DFT results

orthorhombic TaMo₆ intermetallic (space group No. 69) by PBE -> distance from Mo to its farthest first-shell neighbor 3.231 Å
tetragonal SrZn₂Ge₂ (strontium zinc germanide) (space group No. 139) by revPBE -> electronic DOS in a window of about ±0.2 eV centered on the Fermi energy 0.223 states/eV per atom
cubic HfPtSi (hafnium platinum silicide) (space group No. 216), +2% biaxial strain in the (110) plane, other dimensions held by PBEsol -> calculated energy band gap 1.08 eV
Ti3GeO8 (space group P3m1), +1% biaxial strain in the (11-20) plane by PBEsol -> electron effective mass 1.33 m_0
triclinic ordered InGa₀.₅Al₁.₅PN₂ (space group No. 1), +2.4% biaxial strain in the (001) plane by PBE -> distance from Ga to its farthest first-shell neighbor 2.316 Å, (001) out-of-plane strain -1.579 %
orthorhombic ordered ZnS₀.₂Se₀.₆Te₀.₂ (space group No. 44), +1.6% biaxial strain in the (001) plane, other dimensions held by PBE -> strain energy 4.542 meV per atom, average in-plane stress (tensile positive) 1.834 GPa
orthorhombic ordered Cs₀.₅Rb₀.₅Fe₂As₂ (space group No. 65), -2.4% biaxial strain in the (100) plane by LDA -> total magnetic moment per atom 0.33 μ_B/atom
Li2CrMnO4 (space group C2/c) by PBE+U -> formation energy from the elements -2.28 eV per atom
HfSiCSn (space group R3m) by r²SCAN+rVV10 (remark: doubtful: it includes the strain energy of another functional's geometry) -> formation energy from the elements 0.25 eV per atom
TaNbO5 (space group Pm), +1.5% uniaxial strain along [001] by PBE -> distance from O to its farthest first-shell neighbor 2.193 Å, average Poisson strain -0.644 %
brucite MgH2O2 (space group P-3m1), +6.75% shear strain between [0001] and [1-100] by PBE+D3(BJ) -> softest optical mode frequency at q = 0 (negative if unstable) 277.6 1/cm
monoclinic AlInGa₄P₄As₂ (space group No. 8), +2% biaxial strain in the (100) plane by PBEsol -> calculated lowest direct bandgap 0.852 eV